First-principles data

compound, symmetry, case, functional, remark, result
MoNi, -, "slab cut parallel to the (101) plane, about 11 Å thick ({111} on the underlying cubic axes)", DFT (PBEsol), -, average DOS within approximately ±0.2 eV of the Fermi level 1.000 states/eV per atom
MoP, P63/mmc, "(10-10) slab, 14.0 Å film", DFT (PBE), -, average DOS within approximately ±0.2 eV of the Fermi level 0.529 states/eV per atom
ZrPtSi2, Pmn21, "(010) surface, 11.5 Å film", rev-vdW-DF2, -, average DOS within approximately ±0.2 eV of the Fermi level 0.466 states/eV per atom
YAuPb, F-43m, "(110) surface, 14.3 Å film", DFT (r2SCAN), -, average DOS within approximately ±0.2 eV of the Fermi level 0.306 states/eV per atom
HfSiTe, P4/nmm, "(100) surface, 3.7 Å film", DFT (r2SCAN), -, average DOS within approximately ±0.2 eV of the Fermi level 0.794 states/eV per atom
alpha-W, -, "(111) slab, 10.1 Å film", DFT (PBE), -, average DOS within approximately ±0.2 eV of the Fermi level 0.620 states/eV per atom
LaRhSi3, I4mm, "(100) slab, 6.4 Å film", rev-vdW-DF2, "doubtful: the k-mesh, or the interpolation on it, may be too coarse", average DOS within approximately ±0.2 eV of the Fermi level 0.399 states/eV per atom
CoAl6, C2/m, "(001) slab, 6.3 Å film", DFT (PBEsol), -, average DOS within approximately ±0.2 eV of the Fermi level 0.526 states/eV per atom
Co2NiSi6, Immm, "(001) slab, 22.5 Å film", WC, -, average DOS within approximately ±0.2 eV of the Fermi level 0.310 states/eV per atom
CuO, P42/mmc, "(101) surface, 7.6 Å film", DFT (r2SCAN), -, average DOS within approximately ±0.2 eV of the Fermi level 0.688 states/eV per atom
WMo, Cmmm, "(010) slab, 11.3 Å film", DFT (PBE), -, average DOS within approximately ±0.2 eV of the Fermi level 0.768 states/eV per atom
Heusler Co2MnSi, -, -, DFT (PBE), doubtful, average DOS within approximately ±0.2 eV of the Fermi level 0.289 states/eV per atom; degree of spin polarisation around E_F 99.33 %
ZrPt2Se3Te3, Cm, -, r2SCAN+rVV10, -, average DOS within approximately ±0.2 eV of the Fermi level 0.171 states/eV per atom
TaWO4, Cmmm, "(010) slab, 7.1 Å film", DFT (PBEsol), doubtful, average DOS within approximately ±0.2 eV of the Fermi level 0.410 states/eV per atom
face-centered cubic Ti, -, "(001) slab, 8.1 Å film", DFT (PBE), -, average DOS within approximately ±0.2 eV of the Fermi level 1.797 states/eV per atom
Ti2InC, P63/mmc, "(11-20) surface, 6.2 Å film", DFT (PBE), -, average DOS within approximately ±0.2 eV of the Fermi level 0.838 states/eV per atom